DFT results

formula  case  method  remark  chlorine–silicon bond length [Å]  height relative to the topmost heavy atom of the surface before adsorption [Å]
clean Rh(111) surface  Cl atom (in Cl2Si; bonded to Si) of reacted SiHCl3 (split into Cl2Si (on Rh), H (on Rh) and Cl (on Rh)), adsorption density 1.01 nm⁻²  r2SCAN+rVV10  other products may be lower  2.05  3.6
clean Pt(111) surface  Cl atom (in Cl3Si; bonded to Si; one of 3 alike) of the adsorbed product of the step SiCl4 → SiCl3* + Cl*, adsorption density 0.94 nm⁻²  r2SCAN+rVV10  the program warned about the relaxation's electronic state; the product may have lower forms  2.06  3.2